Simulation summary

Sm$_6$Mn$_3$Sb$_4$O$_6$ (No. 71) / r2SCAN (remark: 4f moments left out) / magnetic moment 0.00 μ_B/atom
Sr$_2$Cu$_2$Tl (No. 166) / PBEsol / magnetic moment 0.00 μ_B/atom
Ti$_3$Re$_3$Si$_2$P (No. 189) / PBE / magnetic moment 0.00 μ_B/atom
La5Ge3 (P63/mcm) / r²SCAN+rVV10 / magnetic moment 0.17 μ_B/atom
Hg$_3$(SO$_4$)S$_2$ (No. 8) / rev-vdW-DF2 / magnetic moment 0.00 μ_B/atom
Ga$_2$OSe$_2$ (No. 164) / r²SCAN+rVV10 / magnetic moment 0.00 μ_B/atom
SrY2S2F4 (I4mm) / optB86b-vdW / magnetic moment 0.00 μ_B/atom
Sb$_2$TeCl (No. 166) / r²SCAN+rVV10 / magnetic moment 0.00 μ_B/atom
Li2MgGa2 (R-3m) / r2SCAN / magnetic moment 0.00 μ_B/atom
La$_2$CF (No. 164) / PBEsol / magnetic moment 0.00 μ_B/atom
Cs$_2$NbSbO$_6$ (No. 11) / r2SCAN / magnetic moment 0.00 μ_B/atom
MgRhAl$_2$ (No. 136) / PBE / magnetic moment 0.00 μ_B/atom
CaLaBe$_4$Si$_4$ (No. 123) / r2SCAN / magnetic moment 0.00 μ_B/atom
YFe2SiC (Cmcm) / PBEsol / magnetic moment 0.00 μ_B/atom
SrGaSbSe4 (Ama2) / r²SCAN+rVV10 / magnetic moment 0.00 μ_B/atom
Na$_2$Te$_2$O$_7$ (No. 74) / r²SCAN+rVV10 / magnetic moment 0.00 μ_B/atom